First-principles data

S1 Se3 Sn1 V1 in Cm, on the lattice of ZrSnSSe3 by PBEsol+DMFT → theoretical energy band gap 0.0 eV